{"compound": "ScPd2Sb", "space_group": "P63/mmc", "method": "DFT (PBEsol)", "ΔEf [eV atom⁻¹]": -0.83}
{"compound": "BaAg2TlSe4", "space_group": "I-42m", "method": "r2SCAN meta-GGA", "ΔEf [eV atom⁻¹]": -0.75}